Calculated properties

GeSi3C3Sn [Cm]
functional: HSE
computed E_g: 0.6 eV

Pt3Ir6Zr2Hf [C2/m]
functional: rev-vdW-DF2
density of states within about 0.4 eV of the Fermi energy: 0.538 states/eV per atom

ordered W0.75Mo0.25 [P4/mmm]
functional: LDA
cell volume per atom: 15 A^3/atom

BiRuNb [F-43m]
functional: LDA
lowest q = 0 optical phonon frequency ν_opt (minus sign if imaginary): 166.2 cm⁻¹

W2IrRu [I4/mmm]
functional: MACE-MPA-0 (machine-learned potential)
remark: without LO-TO splitting
top zone-centre optical mode: 170 cm⁻¹

CdNaKS2 [I-4m2]
functional: r²SCAN
cell volume per atom: 26 A^3/atom

GaAl2K3Sb3H3 [Cm]
functional: MVS
remark: doubtful
hole effective mass m_h* harmonically averaged over directions: 0.294 m_e

Co5IrNi3 [P31m]
functional: PBEsol+SOC
magnetic moment per atom: 1.1 μB/atom

CaIrRuSn2 [I-4m2]
functional: GGA-PBEsol
remark: without LO-TO splitting
top zone-centre optical mode: 241 cm⁻¹

RuIr3 [P4/mmm]
functional: r²SCAN+SOC
density of states within about 0.2 eV of the Fermi energy: 0.888 states/eV per atom
mean magnitude of the group velocity on the Fermi surface: 6.221 10⁵ m/s

SnPdY [P-62m]
functional: SevenNet-l3i5 (machine-learned potential)
polycrystalline shear modulus in the Voigt-Reuss-Hill approximation: 20.56 GPa
modulus of elasticity (Hill average): 57.33 GPa
stiffness matrix element C11: 126.8 GPa
stiffness matrix element C12: 76.75 GPa
stiffness matrix element C13: 82.54 GPa
stiffness matrix element C33: 91.99 GPa

ordered Cd0.8Mg0.2S0.8Se0.2 [R3m], biaxially strained by +2.4% in the (11-20) plane, cell otherwise fixed
functional: PBEsol+D3
strain energy E_s: 12.62 meV atom⁻¹
direction-averaged in-plane stress σ_ip (positive for tension): 3.309 GPa

ordered Ti0.5Zr0.5TaSi [I4mm]
functional: LDA
heat of formation: -0.7 eV per atom

Pt2HfCa [P4/mmm]
functional: r²SCAN+rVV10
heat of formation: -1.1 eV per atom

ZrRhPdAu [Pmmm]
functional: rev-vdW-DF2
density of states within about 0.2 eV of the Fermi energy: 0.198 states/eV per atom
mean magnitude of the group velocity on the Fermi surface: 3.594 10⁵ m/s

AlTa2C MAX phase
functional: PET-OMat-S (machine-learned potential)
remark: without LO-TO splitting
top zone-centre optical mode: 657 cm⁻¹

ZrMg2S4 [C2/m]
functional: HSE
computed E_g: 2.2 eV

Mo5ZrGe2 [P-4m2]
functional: MACE-MPA-0 (machine-learned potential)
remark: without LO-TO splitting
top zone-centre optical mode: 266 cm⁻¹

InK2CsCl4 [P2/m]
functional: r²SCAN+rVV10
cell volume per atom: 33 A^3/atom

ordered Mo0.5W0.5Pt5 [C2/m]
functional: r²SCAN
average distance from W to its 12 nearest neighbors: 2.752 Å
average distance from Mo to its 12 nearest neighbors: 2.755 Å

Na2Ga2TeSe3 [C2]
functional: r²SCAN
hole effective mass m_h* harmonically averaged over directions: 0.508 m_e

MgRb2GeTe4 [I-42m], biaxially strained by +1.6% in the (100) plane, cell otherwise fixed
functional: MACE-MPA-0 (machine-learned potential)
strain energy E_s: 2.101 meV atom⁻¹
direction-averaged in-plane stress σ_ip (positive for tension): 0.545 GPa

ScRbGeCl6 [P312]
functional: GAM
heat of formation: -1.6 eV per atom

Au3AgLi4O4 [C2/m]
functional: r²SCAN
remark: without LO-TO splitting
top zone-centre optical mode: 524 cm⁻¹